DFT results

r²SCAN run on a-InGaZnO4 at a low density of 5.53 g/cm³, 10 non-hydroxyl O atoms (those within 4 Å of the defect) at interstitial H (charge -1; as a hydroxyl; nearest metals Ga at 2.4 Å, Zn at 2.5 Å, Ga at 2.7 Å, In at 2.9 Å and Zn at 3.0 Å) (remark: not checked against measurements; a learned potential made the glass; metals trap two of the electrons, and in HSE06 such forms are almost never as stable as charge +1; includes a lasting rearrangement of the glass; without the cell's charged background, about 0.2 eV higher per unit of positive charge) finished: average initial-state O 1s core-level binding energy shift relative to the same atoms in the defect-free structure = -0.23 eV